First-principles data

At the r2SCAN level, hexagonal CaAuBi (space group P6₃/mmc, #194) (pressure: 8 GPa) shows a unit-cell edge length a of 4.694 Å, a unit-cell parameter c of 7.462 Å, a volumetric mass density of 10.40 g/cc, a nearest-neighbor distance averaged over all atoms of 2.904 Å, a d_min(Ca–first shell) of 3.290 Å and a longest Ca–neighbour distance in the first coordination sphere of 3.290 Å.